Calculated properties

[PBE] HgSb2O6 (P-31m): volume = 13.9 Å³/atom